When monoclinic EuWF<sub>6</sub> [C2/m, No. 12] is calculated with r2SCAN+U, the states at the Fermi level is 0.78 per eV per atom. We ran r2SCAN+U on orthorhombic LiTiF<sub>4</sub> [Cmmm, No. 65] and found that its electron density of states mass is 34 m_e, its effective density of conduction states at 300 K is 4.9e+21 per cm³, its distance to the next conduction band of its spin is 0.11 eV, its hole mass is 24 m_e, its hole density of states mass is 33 m_e and its effective density of valence states at 300 K is 4.7e+21 per cm³. When monoclinic Ca<sub>3</sub>PdPt [P2<sub>1</sub>/c, No. 14] is calculated with r²SCAN, the volume is 26.2 Å³/atom. We ran r2SCAN+rVV10 on orthorhombic NbMoS<sub>4</sub> [Cmm2, No. 35] and found that its mean Bader basin volume (Nb) is 12.1 Å³, its mean Bader basin volume (Mo) is 13.0 Å³ and its mean Bader basin volume (S) is 22.2 Å³.